DFT results

a freestanding ZrO₂ membrane with (1̄11) faces and 6 cation layers, derived from the monoclinic P21/c polymorph (bare, defects per 44 Å²: 2 Lu on Zr and 1 V_O, dopant position: cation layer 2 (surface = 1)) was studied in one-shot HSE06 on r2SCAN+rVV10 orbitals and geometries (remark: not checked against measurements; includes a move of the O vacancy to the surface), where its solution energy (taking up bixbyite Lu2O3 and giving off monoclinic ZrO2) equals 0.155 eV per Lu.